First-principles data

crystal; space group; theory; remark; energy of mixing ΔE_mix (reference states: RbN3 and RbP3, both in space group I4/mcm) [meV/atom]
orthorhombic N3P3Rb2; Fmmm; BEEF-vdW; doubtful: the cell and its end members may not have kept one structure; 121.4